Simulation summary

We ran DFT (LDA) on Sc2AsSe (space group C2/m) and found that its DOS near E_F (about ±0.4 eV) is 0.394 states/eV per atom.
When Pd2MgO3 (space group Immm) is calculated with optPBE-vdW, the DOS near E_F (about ±0.4 eV) is 0.479 states/eV per atom.
We ran r2SCAN+rVV10 on Sc2SiO2 (space group I4/mmm) and found that its DOS near E_F (about ±0.4 eV) is 0.227 states/eV per atom.
We ran hybrid DFT (HSE06) on SnIr (space group Pnma) (on the lattice of IrGe) and found that its DOS near E_F (about ±0.4 eV) is 0.349 states/eV per atom.
When CoFe2VTa2 (space group C2/m) is calculated with r2SCAN+SOC (remark: doubtful), the DOS near E_F (about ±0.4 eV) is 1.005 states/eV per atom, the largest local spin magnetic moment μ_spin is 2.277 Bohr magnetons, the maximum absolute m_orb over all atomic sites is 0.090 Bohr magnetons and the mixing energy relative to Ta2VFe3 and Ta2VCo3 in the R-3m structure is 20.47 meV atom⁻¹.
We ran hybrid DFT (HSE06) on BiInMg2 (space group P4/mmm) and found that its DOS near E_F (about ±0.4 eV) is 0.316 states/eV per atom.
When Ni2CoAu3O6 (space group C2/m) is calculated with r2SCAN+rVV10 (remark: not the ground state), the DOS near E_F (about ±0.4 eV) is 0.422 states/eV per atom, the near-E_F spin polarization is 56.21 % and the largest local spin magnetic moment μ_spin is 1.235 Bohr magnetons.
We ran DFT-PBEsol on Li4Au4YCa3 (space group Cm) and found that its DOS near E_F (about ±0.4 eV) is 0.557 states/eV per atom, its frequency of the highest optical mode at Γ in the computed cell is 386.6 cm-1 and its mixing energy relative to CaAuLi and YAuLi in the Imm2 structure is -2.255 meV atom⁻¹.
We ran HSE12s+SOC on Co2LaSi2 (space group Fmmm) and found that its DOS near E_F (about ±0.4 eV) is 0.264 states/eV per atom.
When A15 IrV3 is calculated with DFT (LDA), the DOS near E_F (about ±0.4 eV) is 0.796 states/eV per atom.
When Mo3TiS6Te2 (space group P3m1) (+3% biaxial strain in the (0001) plane, other dimensions held) is calculated with HSE06+D3(BJ), the DOS near E_F (about ±0.4 eV) is 0.135 states/eV per atom, the elastic strain energy is 26.27 meV atom⁻¹ and the mean in-plane stress σ_∥ (positive = tensile) is 7.140 GPa.
When TiAlRu2 (space group C2/m) is calculated with hybrid DFT (HSE06), the DOS near E_F (about ±0.4 eV) is 0.444 states/eV per atom and the frequency of the highest optical mode at Γ in the computed cell is 347.7 cm-1.
We ran DFT (r2SCAN) on Pt2PdTe3Se3 (space group R3) and found that its DOS near E_F (about ±0.4 eV) is 0.356 states/eV per atom, its frequency of the highest optical mode at Γ in the computed cell is 200.4 cm-1 and its mixing energy relative to PdTeSe and PtTeSe in the P3m1 structure is 4.175 meV atom⁻¹.
We ran hybrid DFT (HSE06) on Pt4MoV (space group Pmmm) and found that its DOS near E_F (about ±0.4 eV) is 0.466 states/eV per atom.
We ran HSE06+D3(BJ) on Mo3ReS4Se2Te2 (space group P3m1) and found that its DOS near E_F (about ±0.4 eV) is 0.179 states/eV per atom.
We ran MS1 on MnO (space group F-43m) and found that its DOS near E_F (about ±0.4 eV) is 0.121 states/eV per atom, its near-E_F spin polarization is 99.56 % and its largest local spin magnetic moment μ_spin is 4.511 Bohr magnetons. Measurements on MnO (Fm-3m) find an ordered moment of 5 μB (for Mn, neutron diffraction).
When Ir6Hf3MnMg2 (space group Immm) is calculated with DFT-PBEsol, the DOS near E_F (about ±0.4 eV) is 0.310 states/eV per atom, the near-E_F spin polarization is 1.59 %, the G_H is 86.18 GPa, the Young's modulus E in the Hill approximation is 227.6 GPa, the largest local spin magnetic moment μ_spin is 3.885 Bohr magnetons and the ν_VRH is 0.320.
We ran DFT (r2SCAN) on InHfMg2 (space group C2/m) and found that its DOS near E_F (about ±0.4 eV) is 0.403 states/eV per atom.
When MgTa2O5 (space group Cmcm) is calculated with PBEsol+U, the DOS near E_F (about ±0.4 eV) is 0.143 states/eV per atom.
We ran optB88-vdW on NbBaB4 (space group Cmmm) and found that its DOS near E_F (about ±0.4 eV) is 0.263 states/eV per atom.
When In2AuAgZr8 (space group C2/m) (+3% biaxial strain in the (001) plane) is calculated with optB86b-vdW, the DOS near E_F (about ±0.4 eV) is 1.034 states/eV per atom.
We ran r2SCAN+SOC on Mo2V2SSe7 (space group P3m1) and found that its DOS near E_F (about ±0.4 eV) is 0.144 states/eV per atom, its largest local spin magnetic moment μ_spin is 1.107 Bohr magnetons and its maximum absolute m_orb over all atomic sites is 0.008 Bohr magnetons.
We ran hybrid DFT (HSE06) on Sc4In2YLaTe4 (space group I4mm) and found that its DOS near E_F (about ±0.4 eV) is 0.625 states/eV per atom.
When W2Mo5Nb (space group P-4m2) is calculated with hybrid DFT (HSE06), the DOS near E_F (about ±0.4 eV) is 0.402 states/eV per atom and the frequency of the highest optical mode at Γ in the computed cell is 303.0 cm-1.
We ran HISS on Mn3InC (space group Pm-3m) and found that its DOS near E_F (about ±0.4 eV) is 0.129 states/eV per atom, its near-E_F spin polarization is 61.97 % and its largest local spin magnetic moment μ_spin is 4.008 Bohr magnetons.
When TiTe2 (space group Fdd2) is calculated with DFT-PBEsol, the DOS near E_F (about ±0.4 eV) is 0.554 states/eV per atom.
When Au7PdCu (space group P312) is calculated with DFT (r2SCAN), the DOS near E_F (about ±0.4 eV) is 0.294 states/eV per atom, the frequency of the highest optical mode at Γ in the computed cell is 169.3 cm-1 and the mixing energy relative to Pd2Au7 and Cu2Au7 in the P-31m structure is -6.259 meV atom⁻¹.
We ran hybrid DFT (HSE06) on Pd10TaHf (space group C2/m) and found that its DOS near E_F (about ±0.4 eV) is 0.296 states/eV per atom and its mixing energy relative to TaPd5 and HfPd5 in the Cmmm structure is -1.497 meV atom⁻¹.
We ran DFT-PBEsol on Ru2SrSiAs (space group I4mm) (remark: doubtful: it relaxed to a cell whose proportions differ from the given one's by over 8%) and found that its DOS near E_F (about ±0.4 eV) is 0.472 states/eV per atom and its frequency of the highest optical mode at Γ in the computed cell is 383.7 cm-1.
We ran DFT (LDA) on Al3Ni4Ta2Ge3 (space group I4/mmm) and found that its DOS near E_F (about ±0.4 eV) is 0.341 states/eV per atom.
We ran DFT (LDA) on Zr3TaV4Ge4 (space group I4mm) and found that its DOS near E_F (about ±0.4 eV) is 0.510 states/eV per atom.
When Bi4PbSnCd2 (space group I-4) is calculated with SCAN, the DOS near E_F (about ±0.4 eV) is 0.238 states/eV per atom.